Simulation summary

The (131) face of Y₆C₃Te₂ (space group C2/m, monoclinic) was studied in r2SCAN, where its surface energy per unit area equals 0.72 J/m2.
Within r2SCAN, the (001) face of Ca₂CdP₂ (space group Cmc2₁, orthorhombic) (remark: may be polar) is found to have a surface energy per unit area of 0.84 J/m2.
Within r2SCAN, the (110) surface of β1-NiZn (space group P4/mmm) (no spin) is found to have a surface energy per unit area of 1.89 J/m2.
Within r2SCAN, the (0001) surface of CrRu3 (space group P63/mmc) is found to have a surface energy per unit area of 2.45 J/m2.